First-principles data

HSE06 hybrid DFT predicts that Ra<sub>2</sub>Cu<sub>2</sub>PaSe<sub>5</sub> (C2/m) has a largest magnitude of the magnetisation integrated over one Pa-centred atomic sphere of 0.94 μ_B.
HSE06 hybrid DFT gives Rb2NiAuBr6 (I4/mmm) a largest magnitude of the magnetisation integrated over one Ni-centred atomic sphere of 1.52 μ_B and a largest magnitude of the magnetisation integrated over one Au-centred atomic sphere of 0.30 μ_B.
HSE06 hybrid DFT predicts that CoRh2Se6 (C2/m) has a largest magnitude of the magnetisation integrated over one Co-centred atomic sphere of 1.09 μ_B.
HSE06 hybrid DFT gives Rb<sub>3</sub>Mn<sub>2</sub>GeCl<sub>9</sub> (P-3m1) a largest magnitude of the magnetisation integrated over one Mn-centred atomic sphere of 4.45 μ_B.